Computed values

Task: estimate the DFT (PBEsol) result for AgFe2GaTe4 (C2).
Answer: density of states within about 0.4 eV of the Fermi energy 0.958 states/eV per atom, spin polarization near EF -51.42 %, largest local spin magnetic moment μ_spin 2.882 μB and E − E(I-42m ordering) -2.587 meV per atom

Q: What does rev-vdW-DF2 give for NbS2 (P6_3/mmc) (ε_[11-20] = -1%, uniaxial)?
A: The density of states within about 0.4 eV of the Fermi energy is 0.585 states/eV per atom.

Task: estimate the AM05+U result for Ag2Ni2TeO6 (C2/m).
Answer: density of states within about 0.4 eV of the Fermi energy 0.147 states/eV per atom, spin polarization near EF 32.91 % and largest local spin magnetic moment μ_spin 1.736 μB

Task: estimate the EV93 result for WHf3S4Se4 (Cm) (ordering with Cm symmetry, 33% of pairs unlike).
Answer: density of states within about 0.4 eV of the Fermi energy 0.218 states/eV per atom

Q: What does r2SCAN meta-GGA give for TaTi2Mo13 (P4/mmm) (remark: doubtful)?
A: The density of states within about 0.4 eV of the Fermi energy is 0.561 states/eV per atom.

Task: estimate the r2SCAN meta-GGA result for NiSi2P3 (Cc).
Answer: density of states within about 0.4 eV of the Fermi energy 0.352 states/eV per atom and E − E(Imm2 ordering) 22.54 meV per atom

Task: estimate the DFT-LDA result for SbTeSe4 (C2/m) (R-3m configuration).
Answer: density of states within about 0.4 eV of the Fermi energy 0.330 states/eV per atom

Q: What does r²SCAN+D3(BJ) give for Nb2MoWSe8 (Pm) (-1% biaxial strain parallel to (001))?
A: The density of states within about 0.4 eV of the Fermi energy is 0.379 states/eV per atom, the E(ε) − E(0) is 3.295 meV per atom and the mean biaxial stress (tension positive) is -2.259 GPa.

Task: estimate the HSE06 hybrid DFT result for zeta-FeZn13.
Answer: density of states within about 0.4 eV of the Fermi energy 0.208 states/eV per atom

Task: estimate the DFT (PBEsol) result for ZnCuAl4O8 (F-43m) (under 8 GPa pressure).
Answer: density of states within about 0.4 eV of the Fermi energy 0.244 states/eV per atom, spin polarization near EF -75.21 % and largest local spin magnetic moment μ_spin 0.620 μB

Task: estimate the revTPSS result for VO (R-3m) (C2/m starting geometry).
Answer: density of states within about 0.4 eV of the Fermi energy 0.660 states/eV per atom and relative total energy (R-3m phase taken as zero) 0.06 meV per atom

Task: estimate the DFT (PBEsol) result for Ni3AuSn2 (P6_3/mmc) (-0.75% biaxial strain parallel to (0001)).
Answer: density of states within about 0.4 eV of the Fermi energy 0.513 states/eV per atom, E(ε) − E(0) 1.817 meV per atom and mean biaxial stress (tension positive) -2.328 GPa

Q: What does DFT-LDA give for Mg3Pb3Cu4In4 (C2/m) (C2/m order with 100% unlike pairs)?
A: The density of states within about 0.4 eV of the Fermi energy is 0.350 states/eV per atom.

Q: What does HSE06 hybrid DFT give for Hf6Co4Si3Ge3 (Amm2)?
A: The density of states within about 0.4 eV of the Fermi energy is 0.503 states/eV per atom.

Task: estimate the DFT (PBEsol) result for Hf4InC3 (P6_3/mmc).
Answer: density of states within about 0.4 eV of the Fermi energy 0.215 states/eV per atom

Task: estimate the HSE06 hybrid DFT result for MnFeAu4Pd3 (P1).
Answer: density of states within about 0.4 eV of the Fermi energy 0.288 states/eV per atom, spin polarization near EF -15.44 % and largest local spin magnetic moment μ_spin 4.514 μB

Q: What does optB88-vdW give for Cr5B3 (I4/mcm) (under 3 GPa pressure)?
A: The density of states within about 0.4 eV of the Fermi energy is 0.793 states/eV per atom.

Task: estimate the r²SCAN-L result for Ti3VC2P2 (P-3m1) (+1.2% uniaxial strain along [0001]).
Answer: density of states within about 0.4 eV of the Fermi energy 0.460 states/eV per atom

Q: What does DFT (PBEsol) give for MnCu3Fe6Al6 (C2) (+1% biaxial strain in (010), no Poisson relaxation)?
A: The density of states within about 0.4 eV of the Fermi energy is 0.972 states/eV per atom, the spin polarization near EF is 2.88 %, the largest local spin magnetic moment μ_spin is 2.120 μB, the E(ε) − E(0) is 2.701 meV per atom and the mean biaxial stress (tension positive) is 3.777 GPa.

Q: What does BEEF-vdW give for TaNb2MoW12 (Fmmm) (under 4 GPa pressure)?
A: The density of states within about 0.4 eV of the Fermi energy is 0.431 states/eV per atom.

Q: What does DFT (PBEsol) give for Mn4Ru8SbAs3 (Pm-3m) (-2.25% uniaxial strain along [001], other dimensions held)?
A: The density of states within about 0.4 eV of the Fermi energy is 0.608 states/eV per atom, the spin polarization near EF is 72.01 %, the largest local spin magnetic moment μ_spin is 3.376 μB, the E(ε) − E(0) is 8.106 meV per atom and the σ (uniaxial, tension positive) is -8.556 GPa.

Task: estimate the r2SCAN meta-GGA result for Zn9Te2SeC9 (P-62m).
Answer: density of states within about 0.4 eV of the Fermi energy 0.298 states/eV per atom

Q: What does r²SCAN+SOC give for Ga2Sn4BiAs (Aem2) (+1.2% biaxial strain parallel to (001))?
A: The density of states within about 0.4 eV of the Fermi energy is 0.124 states/eV per atom.

Q: What does PBEsol+U give for TiVO4 (Pmc2_1) (+1.5% biaxial strain in (001), no Poisson relaxation)?
A: The density of states within about 0.4 eV of the Fermi energy is 0.040 states/eV per atom, the spin polarization near EF is 99.99 % and the largest local spin magnetic moment μ_spin is 1.113 μB.

Task: estimate the optB88-vdW result for In2Sb2B3N7 (Imm2) (keeping the In2Al2B3N7 lattice).
Answer: density of states within about 0.4 eV of the Fermi energy 0.097 states/eV per atom

Task: estimate the DFT (PBEsol) result for TiCo2Ge (Pm-3m).
Answer: density of states within about 0.4 eV of the Fermi energy 0.896 states/eV per atom, spin polarization near EF -6.21 %, Voigt–Reuss–Hill shear modulus 44.34 GPa, E_VRH 123.4 GPa, maximum phonon frequency at Γ (simulation cell) 326.1 cm-1 and largest local spin magnetic moment μ_spin 0.832 μB

Q: What does DFT-LDA give for Y3Co7Pt2 (R-3m)?
A: The density of states within about 0.4 eV of the Fermi energy is 1.314 states/eV per atom, the spin polarization near EF is -44.99 % and the largest local spin magnetic moment μ_spin is 1.120 μB.

Q: What does HSEsol give for Y2NiPdAs2 (Pmc2_1) (ε_[010] = +1.6%, uniaxial)?
A: The density of states within about 0.4 eV of the Fermi energy is 0.249 states/eV per atom.

Q: What does AM05 give for Cu3Co4Ni5 (Pmm2)?
A: The density of states within about 0.4 eV of the Fermi energy is 1.365 states/eV per atom, the spin polarization near EF is -64.71 % and the largest local spin magnetic moment μ_spin is 1.673 μB.

Task: estimate the vdW-DF-cx+SOC result for PuAl3 (Pm-3m) (+4.5% biaxial strain in the (001) plane, other dimensions held).
Answer: density of states within about 0.4 eV of the Fermi energy 1.194 states/eV per atom, largest local spin magnetic moment μ_spin 4.704 μB and largest single-atom μ_orb (magnitude) 2.052 μB

Q: What does r²SCAN+D3(BJ) give for Sn2CdS3 (I4/mmm) (I4mm configuration)?
A: The density of states within about 0.4 eV of the Fermi energy is 0.061 states/eV per atom and the E − E(I4/mmm ordering) is 0.000 meV per atom.

Q: What does r2SCAN meta-GGA give for HfSn3S4Te4 (C2)?
A: The density of states within about 0.4 eV of the Fermi energy is 0.305 states/eV per atom.